First-principles data

- ordered Cd0.4Zn0.6Se in I-4m2: DFT (r2SCAN) ε(0) 9.9
- ordered In0.25Ga0.25Al0.5P in Pmm2: DFT-PBEsol (remark: without LO-TO splitting) maximum zone-center phonon frequency (no LO-TO splitting) 431 cm⁻¹
- Rb2 S4 Sc1 Y1 in P-3m1: PET-OMat-S (machine-learned potential) lowest optical-branch frequency at the BZ center (negative for an imaginary mode) 49.13 cm⁻¹, lattice thermal conductivity (κxx + κyy + κzz)/3 at room temperature 3.108 W m-1 K-1, lattice thermal conductivity κ⊥ (normal to c) at room temperature 3.703 W m-1 K-1, c-axis component of the lattice thermal conductivity tensor at room temperature 1.918 W m-1 K-1, isotropic average of the lattice thermal conductivity tensor at room temperature in the absence of isotopic disorder 3.127 W m-1 K-1
- Ca1 Y3 in Pmm2: DFT (r2SCAN) volume 34.9 Å³/atom